Computed values

compound & space group & case & theory & result \\
\hline
tetragonal BaFe$_{2}$As$_{2}$ & I4/mmm, tetragonal & +2.4% biaxial strain in the (001) plane & MACE-MPA-0 (machine-learned potential) & elastic strain energy 5.653 meV/atom; mean in-plane stress σ$_{∥}$ (positive = tensile) 1.989 GPa \\
La2Co2AlAs & P4mm & +1% biaxial strain in the (001) plane & GGA-PBE & density of states within about 0.2 eV of the Fermi energy 0.667 states/eV per atom; spin polarization near E$_{F}$ 13.45 %; largest on-site spin moment 0.631 μ_B; elastic strain energy 1.509 meV/atom; mean in-plane stress σ$_{∥}$ (positive = tensile) 1.113 GPa \\